First-principles data

formula & space group & theory & formation energy per atom [eV per atom] & measured \\
\hline
SrBiMn$_{2}$O$_{6}$ & I4mm, no. 107 & r²SCAN & -2.1 & - \\
Au$_{2}$SnO$_{3}$ & P2$_{1}$2$_{1}$2$_{1}$, no. 19 & HSE06 & -0.4 & - \\
FeRhS4 & P21/c & r²SCAN & -0.5 & - \\
Co2Ni4Cu & I4/mmm & r²SCAN & 0.0 & - \\
HfMnGe & Pnma, no. 62 & r²SCAN & -0.6 & - \\
GdNi$_{2}$O$_{4}$ & Fd$\bar{3}$m, no. 227 & r2SCAN+U & -1.9 & - \\
Sc$_{2}$N & R$\bar{3}$m, no. 166 & r²SCAN & -1.4 & - \\
ordered Al$_{2}$CSe$_{0.5}$S$_{0.5}$ & I$\bar{4}$, no. 82 & r²SCAN & -0.6 & - \\
CaMg(AsO$_{4}$)(OH) & P2$_{1}$2$_{1}$2$_{1}$, no. 19 & r²SCAN & -2.3 & - \\
Mg$_{2}$CoNb$_{2}$O$_{8}$ & C2/c, no. 15 & r²SCAN & -2.7 & - \\
CuAg$_{2}$SbO$_{4}$ & P1, triclinic & HSE06 & -0.6 & - \\
NiPdTe & Pnma & r²SCAN & -0.2 & - \\
Pr4Bi3 & I-43d & r2SCAN+rVV10 & -1.1 & - \\
CaPaF$_{6}$ & Fm$\bar{3}$m, no. 225 & r²SCAN & -4.1 & - \\
B1 SrTe & - & r2SCAN+rVV10 & -2.0 & - \\
rock salt CaO & Fm$\bar{3}$m, no. 225 & r2SCAN+U & -3.3 & formation enthalpy -634.92 kJ/mol (lime, 298.15 K) \\
Hf$_{3}$N & P6$_{3}$22, no. 182 & r²SCAN & -1.1 & - \\
Ba4Nb2WO12 & R3m & r²SCAN & -3.1 & - \\
Sr$_{3}$LaTa$_{3}$O$_{12}$ & R3m, no. 160 & HSE06 & -3.2 & - \\
ZrW4O12 & I4/mmm & r2SCAN+rVV10 & -2.4 & - \\
tetragonal spinel LiZnNbO$_{4}$ & - & r2SCANh & -2.5 & - \\
ScIrSb & Pnma, no. 62 & r²SCAN & -0.9 & - \\
RbSnS$_{3}$ & P$\bar{1}$, no. 2 & r2SCAN+rVV10 & -0.8 & - \\
Pd3InSn & Cmcm & r²SCAN & -0.5 & - \\